a-Al$_{0.6}$Zr$_{0.4}$O$_{1.7}$ on a 4H-SiC substrate; r2SCAN meta-GGA (remark: a learned potential made the glass); insulator density: 4.009 g/cm³; insulator's optical permittivity: 3.429
a-MgSiO$_3$ on a monolayer MoS$_2$ substrate; r2SCAN meta-GGA (remark: a learned potential made the glass; this method failed its lab check); insulator density: 2.592 g/cm³; insulator's optical permittivity: 2.401
a-Si$_{0.8}$B$_{0.2}$O$_{1.9}$ on a GaN substrate; r2SCAN meta-GGA (remark: a learned potential made the glass); insulator density: 2.177 g/cm³; insulator's optical permittivity: 2.142
a-Zr$_{0.8}$Hf$_{0.2}$O$_2$ on a monolayer MoTe$_2$ substrate; r2SCAN meta-GGA (remark: a learned potential made the glass; this method failed its lab check); insulator density: 6.106 g/cm³; insulator's optical permittivity: 4.510
a-La$_{0.9}$Ba$_{0.1}$O$_{1.45}$ on a 4H-SiC substrate; r2SCAN meta-GGA (remark: a learned potential made the glass); insulator density: 5.847 g/cm³; insulator's optical permittivity: 4.085
a-B$_{0.6}$Hf$_{0.4}$O$_{1.7}$ on a monolayer MoTe$_2$ substrate; r2SCAN meta-GGA (remark: a learned potential made the glass; this method failed its lab check); insulator density: 4.866 g/cm³; insulator's optical permittivity: 2.815
a-Mg$_{0.6}$La$_{0.4}$O$_{1.2}$ on a monolayer MoSe$_2$ substrate; r2SCAN meta-GGA (remark: a learned potential made the glass; this method failed its lab check); insulator density: 4.620 g/cm³; insulator's optical permittivity: 3.540
a-Al$_{0.6}$Ta$_{0.4}$O$_{1.63}$N$_{0.18}$ on a monolayer MoTe$_2$ substrate; r2SCAN meta-GGA (remark: a learned potential made the glass; this method failed its lab check); insulator density: 5.256 g/cm³; insulator's optical permittivity: 3.451
amorphous Si2Ta2O9 on 4H-SiC; r2SCAN meta-GGA (remark: a learned potential made the glass); insulator density: 4.570 g/cm³; insulator's optical permittivity: 2.940
a-Zr$_{0.9}$Sc$_{0.1}$O$_{1.19}$N$_{0.51}$ on a GaN substrate; r2SCAN meta-GGA (remark: a learned potential made the glass); insulator density: 5.243 g/cm³; insulator's optical permittivity: 5.510
a-Zr$_{0.9}$Si$_{0.1}$O$_{1.22}$N$_{0.52}$ on a 4H-SiC substrate; r2SCAN meta-GGA (remark: a learned potential made the glass); insulator density: 5.112 g/cm³; insulator's optical permittivity: 5.247
amorphous B0.6Dy0.4O0.91N0.39 on 4H-SiC; r2SCAN meta-GGA (remark: a learned potential made the glass); insulator density: 5.282 g/cm³; insulator's optical permittivity: 3.423
a-Zn$_{0.9}$Y$_{0.1}$O$_{1.05}$ on a 4H-SiC substrate; r2SCAN meta-GGA (remark: a learned potential made the glass); insulator density: 5.391 g/cm³; insulator's optical permittivity: 4.165
a-Ga$_2$O$_3$ on an AlGaAs$_2$ substrate; r2SCAN meta-GGA (remark: a learned potential made the glass; this method failed its lab check); insulator density: 4.987 g/cm³; insulator's optical permittivity: 3.396
a-La$_{0.8}$Zr$_{0.2}$O$_{1.6}$ on a monolayer MoTe$_2$ substrate; r2SCAN meta-GGA (remark: a learned potential made the glass; this method failed its lab check); insulator density: 6.028 g/cm³; insulator's optical permittivity: 4.279
a-Sc$_{0.6}$Ti$_{0.4}$O$_{1.7}$ on a monolayer MoS$_2$ substrate; r2SCAN meta-GGA (remark: a learned potential made the glass; this method failed its lab check); insulator density: 3.516 g/cm³; insulator's optical permittivity: 4.293
a-Al$_{0.5}$Zr$_{0.5}$O$_{1.27}$N$_{0.32}$ on a monolayer MoSe$_2$ substrate; r2SCAN meta-GGA (remark: a learned potential made the glass; this method failed its lab check); insulator density: 4.238 g/cm³; insulator's optical permittivity: 4.093
a-Al$_2$Zr$_2$O$_7$ on a monolayer WSe$_2$ substrate; r2SCAN meta-GGA (remark: a learned potential made the glass; this method failed its lab check); insulator density: 4.207 g/cm³; insulator's optical permittivity: 3.596
a-Ti$_{0.6}$Zn$_{0.4}$O$_{1.6}$ on a GaN substrate; r2SCAN meta-GGA (remark: a learned potential made the glass); insulator density: 4.059 g/cm³; insulator's optical permittivity: 4.436
amorphous BeO on 4H-SiC; r2SCAN meta-GGA (remark: a learned potential made the glass); insulator density: 2.383 g/cm³; insulator's optical permittivity: 2.650
amorphous Si0.9La0.1O1.19N0.51 on 4H-SiC; r2SCAN meta-GGA (remark: a learned potential made the glass); insulator density: 2.870 g/cm³; insulator's optical permittivity: 2.821
amorphous Hf0.9La0.1O1.67N0.19 on GaN; r2SCAN meta-GGA (remark: a learned potential made the glass); insulator density: 8.786 g/cm³; insulator's optical permittivity: 4.426
a-CaZrO$_3$ on a Ge substrate; r2SCAN meta-GGA (remark: a learned potential made the glass; this method failed its lab check); insulator density: 4.048 g/cm³; insulator's optical permittivity: 3.629
a-ZrO$_2$ on a monolayer MoTe$_2$ substrate; r2SCAN meta-GGA (remark: a learned potential made the glass; this method failed its lab check); insulator density: 5.262 g/cm³; insulator's optical permittivity: 4.525
amorphous B1O1.09N0.27 on monolayer MoSe2; r2SCAN meta-GGA (remark: a learned potential made the glass; this method failed its lab check); insulator density: 1.680 g/cm³; insulator's optical permittivity: 2.234
a-Hf$_{0.9}$Ba$_{0.1}$O$_{1.9}$ on a Si substrate; r2SCAN meta-GGA (remark: a learned potential made the glass; this method failed its lab check); insulator density: 8.517 g/cm³; insulator's optical permittivity: 3.984
a-Si$_{0.9}$Sn$_{0.1}$O$_2$ on a monolayer MoSe$_2$ substrate; r2SCAN meta-GGA (remark: a learned potential made the glass; this method failed its lab check); insulator density: 2.541 g/cm³; insulator's optical permittivity: 2.222
amorphous Zr0.7Ca0.3O1.7 on Si3Ge; r2SCAN meta-GGA (remark: a learned potential made the glass; this method failed its lab check); insulator density: 4.410 g/cm³; insulator's optical permittivity: 3.891
amorphous Ti0.6Be0.4O1.37N0.15 on GaN; r2SCAN meta-GGA (remark: a learned potential made the glass); insulator density: 3.285 g/cm³; insulator's optical permittivity: 4.534
amorphous Ti0.6Hf0.4O2 on 4H-SiC; r2SCAN meta-GGA (remark: a learned potential made the glass); insulator density: 5.607 g/cm³; insulator's optical permittivity: 4.509
a-Ga$_{0.9}$Nb$_{0.1}$O$_{1.6}$ on a Si substrate; r2SCAN meta-GGA (remark: a learned potential made the glass; this method failed its lab check); insulator density: 4.768 g/cm³; insulator's optical permittivity: 3.404
amorphous B0.6Al0.4O1.5 on SiGe; r2SCAN meta-GGA (remark: a learned potential made the glass; this method failed its lab check); insulator density: 2.106 g/cm³; insulator's optical permittivity: 2.210